Computed values

compound; symmetry; case; functional; calculated smallest direct gap [eV]
Cu2SnS3; Fdd2; (010) surface, 17.1 Å film; hybrid DFT (HSE06); 0.834